First-principles data

According to binary-encounter-Bethe (BEB) theory on Hartree-Fock orbitals with an ωB97M-V threshold, gaseous Mg(NH2)(OiPr) (name: amido(isopropoxo)magnesium) (remark: this method missed its lab check) has a maximum total EI cross section of 14.9 Å².

According to binary-encounter-Bethe (BEB) theory on Hartree-Fock orbitals with an ωB97M-V threshold, gaseous SiMe(OH)3 (name: trihydroxy(methyl)silane) (remark: this method missed its lab check) has a maximum total EI cross section of 10.3 Å².

According to binary-encounter-Bethe (BEB) theory on G0W0 levels//ωB97X-D3(BJ), gaseous MgCl(NMe2) (name: chloro(dimethylamido)magnesium) (remark: this method missed its lab check) has a maximum total EI cross section of 15.0 Å².

According to binary-encounter-Bethe (BEB) theory on G0W0 levels//ωB97X-D3(BJ), gaseous AlH(nPr) (name: hydrido(propyl)aluminium) (remark: this method missed its lab check) has a maximum total EI cross section of 13.2 Å².